ordered Hg0.5Cd0.5O (No. 12)
functional: r2SCANh
calculated bandgap: 1.78 eV

AuSbSe (No. 29), temperature: 300, mass of: Sb, mass: 74.9
functional: Boltzmann equation in r2SCAN+D4, with Sb's mass set to 74.9
share of κ_lat due to interband phonon tunnelling at 300 K (r2SCAN, Boltzmann equation, mass substitution on one element): 2.00 %
relative weight of four-phonon processes in the scattering of heat-conducting phonons at 300 K after changing the mass of one atomic species (r2SCAN Boltzmann transport): 15.0 %
Λ50 at 300 K (phonon BTE, r2SCAN, mass of one element changed): 37.6 nm
κph,a (300 K, r2SCAN BTE, modified mass for one atomic species): 0.65 W/(m K)
b-axis lattice thermal conductivity at 300 K (BTE, r2SCAN) with the atomic mass of one element changed: 5.49 W/(m K)
κL along c at 300 K (r2SCAN BTE, mass of one atomic species changed): 4.86 W/(m K)

Nb2Se (No. 12)
functional: r2SCAN+rVV10
⟨ε2^inter⟩ (λ = 800–2500 nm): 44.2
average C_abs/V of a small sphere in water (λ = 700–1350 nm): 4.7 μm² per μm³
average C_abs/V of a small sphere in water (λ = 400–700 nm): 13.2 μm² per μm³

Sc2MnNi3 (No. 194)
functional: PBEsol
average current spin polarisation with electron–phonon scattering alone: 8 %
maximum current spin polarization in any direction (electron–phonon scattering only): 10 %
magnitude of the mean phonon-limited current spin polarization: 8 %
intrinsic (phonon-limited) resistivity along the easy transport direction at 300 K: 22.04 uOhm cm

NaLaScSbO6 (No. 7)
functional: r2SCAN
mean atomic volume: 12.6 Å³/atom

ordered Mg0.8Zn0.2Se (No. 160)
functional: derived from AMSET without the carriers' screening of phonons (r2SCAN's bands fitted to HSE06's, with spin-orbit coupling), and from the phonons' Boltzmann equation (r2SCAN+rVV10)
peak n-type ZT at 900 K with the lattice thermal conductivity scaled from 300 K: 0.070

AgCd2GaSe2S2 (No. 8)
functional: derived from AMSET without the carriers' screening of phonons (r2SCAN's bands fitted to HSE06's, with spin-orbit coupling), and from the phonons' Boltzmann equation (r2SCAN+rVV10)
peak n-type ZT at 600 K with the lattice thermal conductivity scaled from 300 K: 0.389

Fe3Al8 (C2/c)
functional: r2SCAN
highest magnetic moment on any atom: 1.18 μ_B
saturation magnetisation μ_0M_s: 0.00 T
absolute spin polarisation at the Fermi level: 0.00 %
energy change from FM to the most stable non-FM ordering: -53 meV per magnetic atom

L12 TiPd3(211) surface
functional: r2SCAN
E_surf: 1.99 J m-2

La10Bi8O27 (No. 1)
functional: r2SCAN
highest piezoelectric coupling k² for thickness-longitudinal vibration: 1.44 %
maximum longitudinal piezoelectric strain coefficient: 4.5 pC/N
piezoelectric coefficient e33 along the direction of its maximum: 0.44 C m⁻²
maximum effective transverse piezoelectric coefficient e31,f: 0.15 C m⁻²
piezoelectric voltage coefficient g33 along the direction of its maximum: 31.9 mV m/N
max. harvester FoM e31,f²/ε: 0.2 GPa

InGaSnO5 (P2/m)
functional: Boltzmann equation in r2SCAN
ratio of coherence conductivity κc to total lattice thermal conductivity κL at 300 K (BTE with the r2SCAN functional): 2.93 %
κL,max/κL,min at 300 K (r2SCAN, BTE): 3.38
κ_lat along the lowest-conductivity axis (T = 300 K, BTE, r²SCAN): 7.18 W/(m K)
average phonon linewidth-to-frequency ratio at 300 K from the Boltzmann transport equation with r2SCAN: 1.01 %
isotropic average of the lattice thermal conductivity at 300 K at the r2SCAN level: 14.0 W/(m K)

Cu2CdSiTe2S2 (No. 5)
functional: r2SCAN
ρ: 5.25 g/cm3
energy relative to the most stable decomposition products: 58 meV per atom
cohesion energy: 3.40 eV/atom